Computed values

1. 3C-SiC (space group F-43m), B on Si's site next to O on C's site, 3C polytype, charge +1, C3v symmetry, local vibrational mode: the only one, mostly of atoms other than the defect's B and O, 2-fold degenerate, in a phonon gap: r2SCAN (remark: its lab check passed, but had no case like this) ¹¹B→¹⁰B isotope shift of the harmonic frequency for the defect's B atom 1.7 cm-1
2. cubic Y2O3 (space group Ia-3), Hf on Y's site next to interstitial H, charge 0, C1 symmetry, local vibrational mode: the 3rd highest of 3: r2SCAN change in harmonic wavenumber upon deuteration at the defect's H site -246.3 cm-1, harmonic isotopic frequency ratio ω_H/ω<sub>D</sub> (D substituted for the H atom of the defect) 1.354